Computed values

hexagonal MoTe2, F_{i} center by DD-RSH-CAM => nearest-neighbor F-Te distance (charge state +1) 1.92 Å